- Si(001)-(2×1) slab with the remaining surface sites passivated by hydrogen, band of the umbrella of CH3 bonded to Si (one mode per cell) at the reacting site after the step SiH3CH3(g) → SiH3* + CH3* (at the two atoms of one dimer (bare Si and bare Si)), 2.4 nm² per periodic cell: PBEsol (remark: the product may have lower forms) harmonic wavenumber 1197 1/cm
- amorphous InGaZnO4 with 6.9 OH/nm², band of the bend of OH bonded to two Zn (the lower in wavenumber of 2 such; one mode per cell) at the reacting site after the step O-H* + O-AlCl2* → (O)2AlCl* + HCl (earlier: AlCl3 monomer binds at O-H and loses Cl as HCl), 1.2 nm² per periodic cell: PBEsol (remark: such values missed their lab check in r2SCAN+rVV10; one small patch, and a learned potential made the glass; other bonds also changed, which the equation doesn't show; the product may have lower forms) harmonic wavenumber 751 1/cm
- HZO [Pc], N(O)-Si(Hf) pair, polar orthorhombic phase, Hf and Zr in alternate (001) planes, charge +2, at a 4-fold site of O, C1 symmetry, local vibrational mode: the 3rd highest of 4, mainly a stretch of O-Si: r2SCAN (remark: its lab check passed, but had no case like this) harmonic wavenumber 853 1/cm, harmonic frequency with the defect's ²⁸Si replaced by ³⁰Si 844 1/cm, harmonic wavenumber after ¹⁶O → ¹⁸O isotopic substitution of one oxygen atom 1.65 Å from the defect's silicon 841 1/cm
- amorphous SiO2 with 4.1 OH/nm², band of the torsion of OH bonded to Si (one mode per cell) at the reacting site after the step O-H* + HfCl4 → O-HfCl3* + HCl, 1.5 nm² per periodic cell: rev-vdW-DF2 (remark: such values missed their lab check in r2SCAN+rVV10; one small patch, and a learned potential made the glass; the product may have lower forms; less sure, as it couples to atoms that were held) harmonic wavenumber 420 1/cm
- bare Ir(111), band of the antisymmetric N-C stretch of CH3 bonded to N (mixed with the rock of CH3 bonded to N; the lower in wavenumber of 2 such; one mode per cell) at the reacting site before the step SiMe3* → SiMe2* + Me* (earlier: SiMe3(NMe2) dissociates at its bond to NMe2), 1.0 nm² cell: rev-vdW-DF2 (remark: such values missed their lab check in r2SCAN+rVV10) harmonic wavenumber 981 1/cm
- hydroxylated α-Al2O3(0001) surface with 15.3 bridging OH groups per nm², band of the rock of CH2 bonded to C and Ru (mixed with the twist of CH2 bonded to C and Ru; rock of CH3 bonded to C; the highest in wavenumber of 3 such; one mode per cell) at the reacting site after the step Ru(dmbd)(CO)3 → Ru(dmbd)(CO)2* + CO (dmbd = 2,3-dimethylbutadiene), 1.4 nm² per periodic cell: r2SCAN+rVV10 (remark: such values missed their lab check in r2SCAN+rVV10; the product may have lower forms) harmonic wavenumber 1211 1/cm
- 4H-silicon carbide [P6_3mc], Mg at the Si position neighboring vanadium at the Si position, 4H polytype, charge -2, C1 symmetry, local vibrational mode: the highest of 4, mostly of atoms other than the defect's Mg, in a phonon gap: PBEsol at r2SCAN's lattice (remark: its lab check passed, but had no case like this) harmonic wavenumber 690 1/cm
- ferroelectric orthorhombic hafnia, v(O)-H(i) pair, charge -3, at a 3-fold site of O, C1 symmetry, local vibrational mode: the 2nd highest of 3: HSE06 at r2SCAN's lattice (remark: the structure may be metastable in r2SCAN) harmonic wavenumber 1206 1/cm